Computed values

CuBeO2 in P42/mmc / r2SCAN+U+rVV10 / density: 5.02 g/cm³ / energy above competing phases: 30 meV/atom
NdTi5Sb in I4/mmm / r²SCAN / density: 5.75 g/cm³ / energy above competing phases: 64 meV/atom / states at Fermi level: 0.82 per eV per atom
hafnium ruthenium tantalum oxide HfRuTaO₇ in Immm / r2SCAN+rVV10 / density: 7.45 g/cm³ / energy above competing phases: 148 meV/atom / cohesive energy: 6.65 eV/atom / states at Fermi level: 0.15 per eV per atom
MoSi₂O₇ in P6₃/mmc / r2SCAN+rVV10 / density: 2.85 g/cm³ / energy above competing phases: 248 meV/atom / cohesive energy: 5.98 eV/atom
LaCu5Si in I4/mcm / r²SCAN / density: 7.31 g/cm³ / energy above competing phases: 274 meV/atom / cohesive energy: 4.03 eV/atom / states at Fermi level: 0.72 per eV per atom
Na-Bi compound NaBi in P4/mmm / r2SCAN+rVV10 / density: 6.95 g/cm³ / energy above competing phases: -50 meV/atom / cohesive energy: 2.23 eV/atom / states at Fermi level: 0.32 per eV per atom [measured: density = 6.65 g/cm³ (X-ray)]
scandium cobalt nickel arsenide ScCoNi₃As₄ in Pm / r2SCAN+rVV10 / density: 7.35 g/cm³ / energy above competing phases: 81 meV/atom / cohesive energy: 4.53 eV/atom / states at Fermi level: 0.44 per eV per atom
vanadium palladium antimonide V₃PdSb₃ in P2₁/c / r2SCAN+rVV10 / density: 7.77 g/cm³ / energy above competing phases: 24 meV/atom / cohesive energy: 4.25 eV/atom / states at Fermi level: 0.45 per eV per atom
indium zirconium fluoride InZr₃F₁₃ in R3̄m / r2SCAN+rVV10 / density: 3.82 g/cm³ / cohesive energy: 5.67 eV/atom
cesium nickel arsenide Cs₂NiAs₂ in Cmcm / r²SCAN / density: 4.34 g/cm³ / energy above competing phases: 239 meV/atom / cohesive energy: 2.65 eV/atom / states at Fermi level: 0.41 per eV per atom
bismuth gallium telluride Bi₃GaTe₆ in C2/m / r2SCAN+rVV10 / density: 6.93 g/cm³ / energy above competing phases: 43 meV/atom / cohesive energy: 2.82 eV/atom
Mn-Fe-Al compound MnFeAl₂ in Fm3̄m, spin polarisation off / r²SCAN / density: 5.81 g/cm³ / cohesive energy: 3.70 eV/atom / states at Fermi level: 1.688 per eV per atom